hybrid DFT (HSE06) gives a neutral Cu-on-Al antisite (site 1 of 3) in TiCu6Al6 (space group C2/m) (26-atom cell) a density of states within about 0.4 eV of the Fermi level of 0.272 states/eV per atom. MS-PBEl predicts that neutral antisite Zr on the Hf sublattice (site 1 of 3) in HfZrCN (space group P3m1) (36 atoms/cell) has a density of states within about 0.4 eV of the Fermi level of 0.222 states/eV per atom.